r²SCAN ΔSCF on HSE06 geometries run on SiO₂/Si₀.₇₅Ge₀.₂₅(001) system with the in-plane lattice parameter fixed to that of Si, Si atom (bonded to 4 O at 1.62 to 1.63 Å; 4.1 Å into the amorphous SiO2 from the interface) in a stack (remark: atoms' shifts narrowly missed their lab check; one small model of the interface; the alloy is an ordered stand-in; the frozen core made Si's shifts 12% too large in test molecules; includes this model's interface dipole) finished: Si 2p BE shift (reference: mean peak position inside the Si₀.₇₅Ge₀.₂₅) = 4.52 eV
r²SCAN+rVV10 run on silanol-terminated SiO₂(101) in the α-cristobalite structure, αOH = 4.9 OH/nm² (single silanols only), reaction O-Hf(NEtMe)3* + O → O-HfO(NEtMe)2* + NEtMe (ligand's substitution by a radical; following O-H* + Hf(NEtMe)4 → O-Hf(NEtMe)3* + HNEtMe; the grafted Hf is bonded to one O and one OH of the surface), A = 1.63 nm² per surface cell (remark: not checked against measurements) finished: overall reaction energy, from separated reactants to separated products = -2.52 eV, reaction energy for the lowest-energy site found, between separated reactants and separated products = -2.58 eV
r²SCAN on HSE06 geometries run on monoclinic HfO2 (P21/c), Sn on Hf's site, charge +1, spin 1/2, about C1 symmetry, nucleus: Hf with 7 O at 2.03 to 2.21 Å, 2.17 Å from the atom with the most spin finished: N↑ − N↓ in the atom's Voronoi cell = -0.012 electrons
a mean-field microkinetic model on RPBE//rev-vdW-DF2 (worse than guessing on published processes) run on thermally driven ALD of NiSi₂ on (111)-oriented, Si-terminated NiSi₂ with Ni(MeNC(Me)NMe)2 pulsed first, Si₂Cl₆ second and H₂ third, doses: 10 Pa for 2 s then 100 Pa for 10 s then 100 Pa for 10 s, with 5 s purges, Me-amd: N,N'-dimethylacetamidinate (remark: this model missed its lab check; growth from the precursor alone may be false; the precursor already loosens a ligand as it lands; the model has no sink for the precursor's carbon, so any that stays limits growth; saturation is unsure, as dense layers rebuild the surface; no growth of NiSi2, with solid Si3N4 favoured; that may be false, as this functional puts deposition too far uphill) finished: net Ni loading per cycle at T = 100 °C = 0.00 atoms/nm², net Si loading per cycle at T = 100 °C = 0.00 atoms/nm²